Simulation summary

r²SCAN gives rhombohedral Hf4NH5 (R-3m, no. 166) a theoretical band gap of 0.0 eV.
HSE06+D3 predicts that orthorhombic RuO2F2 (Cmce, no. 64) has a theoretical Eg^dir of 2.87 eV, a D_calc of 4.31 g cm⁻³ and an E_hull (compound itself excluded from the hull) of 303 meV/atom.